Calculated properties

Crystal, Symmetry, Functional, CIELAB lightness L*, Color coordinate a*, b*, C* (CIELAB color)
La4Pd12Zn, No. 229, r2SCAN, 75, -2, 0.00, 2